Within HSE06@PBE, a two-dimensional structure of ZnSnBr<sub>6</sub> (lattice parameters set to ZnGeBr<sub>6</sub> values) is found to have a theoretical E<sub>g</sub> of 3.15 eV.
Within GW (G₀W₀@PBEsol), Li2TaNbO6 (space group Amm2) is found to have a theoretical E<sub>g</sub> of 5.68 eV.
Cd<sub>2</sub>I<sub>3</sub>Cl (space group R-3m, #166) was studied in PBE+D3(BJ), where its theoretical smallest direct gap equals 1.900 eV.
ZrTi<sub>3</sub>Si<sub>3</sub>Ge (space group Pm, #6) was studied in GGA-PBEsol, where its heat of formation equals -0.83 eV atom⁻¹.
CdZnSSe (space group Cm, #8) was studied in GGA-PBE, where its heat of formation equals -0.67 eV atom⁻¹.
Within GGA-PBE, SnSiGe<sub>2</sub> (space group P-4m2, #115) (+2.4% strain applied along the [001] axis) (remark: without LO-TO splitting) is found to have a highest-frequency Γ mode without LO–TO splitting of 351 cm⁻¹.
Within r²SCAN, δ-HAlO<sub>2</sub> (space group Pmn2<sub>1</sub>, #31) is found to have a lowest Γ-point phonon frequency excluding acoustic modes (imaginary reported as negative) of 286.5 cm⁻¹, an average high-frequency dielectric constant of 3.009 and a direction-averaged n(0) of 1.735. In experiments on HAlO2 (boehmite, Cmcm), the refractive index is 1.66 (average index).
In<sub>2</sub>Ga<sub>3</sub>Al<sub>3</sub>N<sub>8</sub> (space group Pm, #6) was studied in GGA-PBEsol, where its theoretical smallest direct gap equals 0.954 eV.
Within PW91, Na<sub>4</sub>MgAu (space group I422, #97) (remark: doubtful: it includes the strain energy of another functional's geometry) is found to have a heat of formation of -0.15 eV atom⁻¹.
Within PBE+D3(BJ), LiTi3S6 (space group P-3m1) is found to have a density of 3.389 g/cc, a mean nearest-neighbour distance of 2.422 Å, a cell length a of 3.365 Å, a lattice constant c of 17.14 Å and an average distance from the Ti site to its 6 nearest neighbors of 2.422 Å.
M'-type YTaO<sub>4</sub> (P = 2.5 GPa) was studied in BLYP, where its electron effective mass m* equals 1.87 m₀.
IrRu (space group P4/mmm, #123) was studied in TPSS, where its electronic density of states near the Fermi level (within about 0.4 eV) equals 0.892 states/eV per atom.